First-principles data

Within r²SCAN, the Mg<sub>Ga</sub>–O<sub>As</sub> complex in GaAs (charge -2, Cs symmetry, atom: the defect's Mg, with 1 O, 3 As and 3 Ga as neighbours) is found to have a single-atom spring constant k<sub>max</sub> along the stiffest direction with all other atoms clamped of 9.42 eV/Å², a self-force constant along the middle principal axis with the rest of the lattice frozen of 4.50 eV/Å² and an on-site IFC (softest axis, other atoms fixed) of 3.27 eV/Å².
Within PBEsol ΔSCF on r2SCAN+rVV10 geometries, a Cl atom (in Cl3Si; bonded to Si; one of 2 alike) of the adsorbed product of the step SiCl4 → SiCl3* + Cl* on HfO<sub>2</sub>(-111) (monoclinic, clean surface) (coverage 0.76 × 10¹⁴ cm⁻²) (remark: its lab check passed, but had no case like this; the product may have lower forms) is found to have a BE(Cl 2p3/2) relative to E<sub>vac</sub> of the surface prior to adsorption (single-line experimental calibration) of 205.59 eV.
an extra Ta atom in hydrogenated amorphous silicon carbonitride (SiCN:H) with 39% H (charge +2, Fermi level at mid-gap, mean over cells' lowest sites) was studied in PBEsol on r2SCAN geometries (remark: not checked against measurements; the glass is a bond-switching model; the glass settled further in some cells), where its formation energy in the Ta-rich limit (bulk Ta reference) equals 3.82 eV and its solution energy referenced to the isolated Ta atom equals -5.11 eV.
a 3-atom Sb cluster on bare ZrN(100) (unreacted with the surface) was studied in GGA-PBEsol (remark: the same calculation in r2SCAN+rVV10 missed its lab check; the program warned about an electronic state), where its ΔE(upright or heaped − flat-lying) equals 1.16 eV.
Within r2SCAN+rVV10 on rescaled rev-vdW-DF2 geometries, interstitial nitrogen just below the Al/Rh-terminated (110) surface of RhAl (N areal density 1.3 nm⁻², energetically preferred site in the top 2.15 Å of the solid) (remark: the same calculation in rev-vdW-DF2 missed its lab check on pure metals) is found to have an energy change on absorbing one nitrogen atom from NH<sub>3</sub> gas, leaving 3/2 H<sub>2</sub> in the gas phase (negative if energy is released) of 2.84 eV and an energy with respect to surface-adsorbed N of 1.71 eV.
dissociation of adsorbed CH<sub>3</sub>N(CH<sub>3</sub>)CH<sub>2</sub>CH<sub>2</sub>NCH<sub>3</sub> into CH<sub>3</sub>N(CH<sub>3</sub>)CH<sub>2</sub>CH<sub>2</sub>NCH<sub>2</sub>* and H* on Al-terminated Ni<sub>2</sub>Al<sub>3</sub>(10-11) was studied in harmonic transition-state theory on r2SCAN+rVV10//rev-vdW-DF2 (remark: the same calculation in rev-vdW-DF2 missed its lab check on barriers; the barrier may be too low, as DFT didn't follow the whole path), where its log10 of the forward rate constant in s⁻¹ at 200 °C equals 1.9, its log10 of the forward rate constant in s⁻¹ at 300 °C equals 3.9, its log10 of the forward rate constant in s⁻¹ at 400 °C equals 5.2 and its log10 of the reverse rate coefficient in s⁻¹ per surface site at 300 °C, for unit coverages of the reacting species equals 1.4.
The Ga<sub>Zn</sub>–V<sub>Zn</sub> complex in ZnO (net magnetization 2 μB (q = +1), 1 μB (q = 0)) was studied in r²SCAN (remark: less sure for a partly filled level; one charge would lose its carrier to a band; such values missed their lab check), where its relaxation energy in charge state +1, from the equilibrium geometry of charge state 0 equals 0.24 eV, its S<sub>HR</sub> in charge state +1, from the geometry of charge state 0 equals 4.0, its effective phonon energy at charge +1, +1/0 configuration coordinate equals 28 meV, its relaxation energy in charge state 0, from the equilibrium geometry of charge state +1 equals 0.24 eV, its S<sub>HR</sub> in charge state 0, from the geometry of charge state +1 equals 4.0 and its effective phonon energy at charge 0, +1/0 configuration coordinate equals 29 meV.
Within RPBE//rev-vdW-DF2, the reaction MoH2Cp2* + H* → MoHCp2* + H2* on Si-terminated tetragonal MoSi2(112) precovered with 7.3 H per nm² (surface cell area 1.65 nm²) (remark: the clean surface's value is doubtful; the clean surface's cell may differ in width) is found to have a change in transition-state energy from the clean surface, with both energies relative to the gas of 0.50 eV.
A He<sub>i</sub> center in orthorhombic TiSi<sub>2</sub> [Cmcm, No. 63] (preferred site, He with 5 neighboring Si, referenced to gas-phase He) was studied in PBEsol on rescaled r2SCAN geometries (remark: not checked against measurements), where its E<sub>sol</sub> (no ZPE) equals 3.83 eV and its solution energy including r2SCAN zero-point energy equals 3.97 eV.
Within r2SCAN ΔSCF, an In atom (with a share of the trapped electrons; neighbours O at 2.11, 2.16, 2.23 and 2.54 Å; nearest metal In at 2.87 Å; 1.7 Å from the defect) at an O vacancy (charge 0; the missing O was bonded to 3 In; nearest metals In at 1.7 Å, In at 2.1 Å, In at 3.4 Å, In at 3.6 Å and In at 3.8 Å) in amorphous In-Zn mixed oxide with a molar In-to-Zn ratio of 2:1 (remark: not checked against measurements; a learned potential made the glass; it may ionize in a larger cell) is found to have an In 3d core-level shift (CLS) from the mean In binding energy in the pristine film of -0.51 eV.
Within r²SCAN, the N-O pair (interstitial N and interstitial O) in Co [Fm-3m] (108-site supercell, 3.65 Å apart, sharing 1 host neighbour, N beside 6 Co, O beside 6 Co) is found to have a N magnetic moment of 0.02 μ_B and an O magnetic moment of 0.16 μ_B.
Within RPBE//r2SCAN+rVV10, the reaction H2(g) + Cl* → H* + HCl(g) (exchange with a surface group; the molecule's H atom bonds to the surface group's Cl atom, and the rest of the molecule stays on the surface) at a surface In atom on otherwise clean (2×4)-reconstructed (001) surface of InP with mixed dimers (H* on an P next to the site, 2.77 nm² cell) (remark: not checked against measurements) is found to have a forward reaction barrier from the adsorbed state of 1.47 eV, a ΔE‡ measured from the infinitely separated reactants of 1.50 eV, a reverse barrier from the adsorbed products of 0.47 eV and an overall kinetic barrier for reaction and desorption (largest cumulative climb between any state and a later one) of 1.50 eV.
N<sub>2</sub>H<sub>4</sub>* decomposition to NH<sub>2</sub>NH* and H* on the (211) face of rhodium carrying 1.7 acetylacetonate groups per square nanometer (1.78 nm² cell, acac: acetylacetonate) was studied in optB88-vdW//rev-vdW-DF2 (remark: the same calculation in rev-vdW-DF2 missed its lab check on clean surfaces' barriers), where its E<sub>TS</sub> − E<sub>IS</sub>, with the adsorbed reactant as initial state equals 0.89 eV and its reverse activation energy relative to the separately adsorbed products equals 0.99 eV.
A surface Ga atom (bonded to 3 O, and to O of the adsorbate; level with the adsorbate-free surface's top heavy atom) beside the adsorbed product of the step H2O → OH* + H* (H2O dissociates at a bond to H) on clean (010) surface of β-Ga<sub>2</sub>O<sub>3</sub> (coverage 0.73 × 10¹⁴ cm⁻²) was studied in HSE06 ΔSCF on r2SCAN+rVV10 geometries (remark: its lab check passed, but had no case like this; the surface is metastable, as it has a lower form; its calibration, in a metal, may not carry over; the product may have lower forms), where its BE(Ga 2p3/2) relative to E<sub>vac</sub> of the surface prior to adsorption (single-line experimental calibration) equals 1123.40 eV.
Within rev-vdW-DF2, CHCCHCC on Al/Co-terminated CoAl(110) with 4.4 preadsorbed O atoms/nm² (surface cell area 0.91 nm²) (remark: the layer rearranges into a lower form than its reference) is found to have a nearest surface Co distance from adsorbate C of 1.88 Å, a nearest surface Al distance from adsorbate C of 2.21 Å, a longest C-C bond length in the adsorbate of 1.42 Å and a r(C–H) within the adsorbate of 1.10 Å.
a P-site vacancy with H added, near the interface of Al<sub>2</sub>O<sub>3</sub> on InP(001) terminated by In (2.0 Å below interface 1 on the InP side, top Al<sub>2</sub>O<sub>3</sub>/cation-terminated InP(001) interface) was studied in HSE (remark: one site in one model; includes a wider rearrangement of the stack; the passivant doesn't stay bonded at the defect; its depth differs with its charge; not checked against measurements), where its E<sub>bind</sub>(H) referenced to H interstitial 9.1 Å deep in InP, E<sub>F</sub> at valence-band maximum of InP, positive for binding equals 0.61 eV and its ΔE<sub>b</sub> (positive if bound) with respect to H_i 9.1 Å deep in the InP, E<sub>F</sub> at midgap(InP) equals 0.61 eV.